Calculated properties

PBE0 run on Cd2Zn2SeTe3 (P-4m2) finished: calculated band gap Eg = 2.22 eV
DFT-HSE06 run on monoclinic Pd₄AuSn (C2, monoclinic) finished: calculated band gap Eg = 0.00 eV